Computed values

PET-OMAD-S (machine-learned potential) run on Mo2Ir3B5 (Imm2, no. 44), neutral carbon interstitial, 50-atom cell, μi = μi(pure element) finished: formation energy = 2.9 eV
DFT-PBEsol run on RuRh3Al4 (Pmmm, no. 47), neutral ruthenium on the rhodium site (site 1 of 2), 32-atom cell, μi = μi(pure element) finished: formation energy = 0.8 eV